First-principles data

| Compound | Case | Theory | Remark | Result |
|---|---|---|---|---|
| clean Si(001)-2×1 | neutral Sb atom on Si's site, 2.36 nm² cell | RPBE//r²SCAN+rVV10 | r2SCAN+rVV10 missed its lab check | E_seg, 9th → 6th layer (negative if favorable) -0.12 eV |
| clean strained Si(001)-(2×1), ε_∥ = −3.0% | neutral Ge atom on Si's site, 2.22 nm² slab cell | RPBE//r²SCAN+rVV10 | r2SCAN+rVV10 missed its lab check | E_seg, 9th → 6th layer (negative if favorable) 0.00 eV |
| H-terminated Si(001)-(2×1) under −1.5% biaxial strain | neutral Sn atom on Si's site, periodic cell with a 2.29 nm² cross section | HSE06-D3(BJ)//r²SCAN+rVV10 | r2SCAN+rVV10 missed its lab check | segregation energy from the ninth atomic layer to the sixth atomic layer (negative if favourable) 0.00 eV |
| H-terminated Si(001)-(2×1) under +1.5% in-plane strain | neutral C atom on Si's site, 2.44 nm² slab cell | rev-vdW-DF2//r²SCAN+rVV10 | r2SCAN+rVV10 missed its lab check | E_seg, 9th → 6th layer (negative if favorable) -0.03 eV |